Simulation summary

Within PBEsol, the band of the antisymmetric N-H stretch of NH2 bonded to Si (4 modes per cell) at the reacting site after the step N-H* + HfCl4 → N-HfCl3* + HCl on α-cristobalite SiO2(101) with a surface NH2 density of 4.9 nm⁻² (cell covering 1.6 square nanometres) (remark: such values missed their lab check in r2SCAN+rVV10; one of several forms of this termination; the product may have lower forms) is found to have a harmonic band position averaged over modes with intensities as weights of 3489 cm^-1. Within PBEsol, the band of the Si-H stretch of SiH bonded to three Si (3 modes per cell) at the reacting site before the step Si-H* + SiMe3(NMe2) → Si-SiMe3* + HNMe2 on Si(110), with one H on each top Si atom (1.3 nm² cell) is found to have a harmonic band position averaged over modes with intensities as weights of 2083 cm^-1.